Calculated properties

crystal & symmetry & theory & result \\
\hline
BaIn2 & Imma, no. 74 & r2SCAN & percent change of axes for 1 percent of volume (a) 0.33; percent change of axes for 1 percent of volume (b) 0.31; percent change of axes for 1 percent of volume (c) 0.37 \\
HgO & P3221 & r2SCAN+rVV10 & percent change of axes for 1 percent of volume (a) 0.39; percent change of axes for 1 percent of volume (c) 0.22 \\
stannite-type Cu2ZnGeSe4 & - & r2SCAN & percent change of axes for 1 percent of volume (a) 0.34; percent change of axes for 1 percent of volume (c) 0.33 \\
LaZn2 & Imma, no. 74 & r2SCAN & percent change of axes for 1 percent of volume (a) 0.17; percent change of axes for 1 percent of volume (b) 0.08; percent change of axes for 1 percent of volume (c) 0.76 \\
Sc2GeO5 & C2/c, no. 15 & r2SCAN & percent change of axes for 1 percent of volume (a) 0.29; percent change of axes for 1 percent of volume (b) 0.32; percent change of axes for 1 percent of volume (c) 0.39 \\
MgAl10O16 & R3m, no. 160 & r2SCAN & percent change of axes for 1 percent of volume (a) 0.31; percent change of axes for 1 percent of volume (c) 0.37 \\
farringtonite-type Co3(PO4)2 & P2_1/c, no. 14 & r2SCAN+U & percent change of axes for 1 percent of volume (a) 0.06; percent change of axes for 1 percent of volume (b) 0.33; percent change of axes for 1 percent of volume (c) 0.34 \\
Cs5Nb2S4Br9 & Immm, no. 71 & r2SCAN+rVV10 & percent change of axes for 1 percent of volume (a) 0.39; percent change of axes for 1 percent of volume (b) 0.23; percent change of axes for 1 percent of volume (c) 0.37 \\
HgCdTe2 & R3m, no. 160 & r2SCAN+rVV10 & percent change of axes for 1 percent of volume (a) 0.33; percent change of axes for 1 percent of volume (c) 0.34 \\
CdRhF6 & R-3 & r2SCAN & percent change of axes for 1 percent of volume (a) 0.49; percent change of axes for 1 percent of volume (c) 0.01 \\
ScAg2 & I4/mmm, no. 139 & r2SCAN & percent change of axes for 1 percent of volume (a) 0.36; percent change of axes for 1 percent of volume (c) 0.28 \\
ZrAu3 & Pmmn, no. 59 & r2SCAN & percent change of axes for 1 percent of volume (a) 0.33; percent change of axes for 1 percent of volume (b) 0.44; percent change of axes for 1 percent of volume (c) 0.23 \\